a-InGaZnO (In:Ga:Zn = 1:3:2), O atom (of a hydroxyl; neighbours Zn at 2.02 Å (which has 4 O), Ga at 2.14 Å (6 O), In at 2.28 Å (5 O); H at 0.972 Å; 0.97 Å from the defect) at interstitial H (charge +1; as a hydroxyl; nearest metals Zn at 2.4 Å, Zn at 2.5 Å, Ga at 2.6 Å, Zn at 2.7 Å and In at 2.7 Å) / LAK on r2SCAN geometries (remark: such values missed their lab check; a learned potential made the glass) / ¹⁷O quadrupolar coupling constant C_Q -6.59 MHz / quadrupolar asymmetry 0.38
amorphous Ta2O5 with 4.7 OH per nm², reaction O-[C5H13O2Si]* + Ru(EtCp)2 → O-Ru(EtCp)* + [C5H13O2Si]EtCp (Ru(EtCp)2 = bis(ethylcyclopentadienyl)ruthenium) at a full inhibitor layer of trimethoxy(propyl)silane (bound by Si(nPr)(OMe)3 + H* → SiC5H13O2* + CH4O; 1.6 per nm²), less one molecule per cell,, 1.27 nm² cell, gas at 10 Pa / transition-state theory on r2SCAN+rVV10 (remark: not checked against measurements; from a constrained structure, not a true saddle; one patch of a glass that a learned potential made; the final products' energy is unknown; the slab has a lower form; with estimated vibrations) / log10 of the net turnover frequency in s⁻¹ at 150 °C, neglecting competing reactions -54.0 / log10 of the net turnover frequency in s⁻¹ at 250 °C, neglecting competing reactions -44.1 / log10 of the net turnover frequency in s⁻¹ at 350 °C, neglecting competing reactions -37.4